HSE06 predicts that Ba4PBiSe (space group I4mm) has a theoretical smallest direct gap of 0.810 eV and a hole effective mass (harmonic mean over directions) of 0.626 m₀.

r2SCAN gives orthorhombic LiO$_{2}$Cl (space group No. 63) a theoretical smallest direct gap of 3.632 eV.

HSE06 predicts that orthorhombic Pb$_{2}$ZrSnO$_{6}$ (lead zirconium tin oxide) (space group No. 25) has a theoretical smallest direct gap of 3.923 eV and a hole effective mass (harmonic mean over directions) of 0.880 m₀.

PBEsol predicts that BaCaZr2O6 (space group Amm2) (on the lattice of BaCaTi2O6) has a theoretical smallest direct gap of 3.546 eV.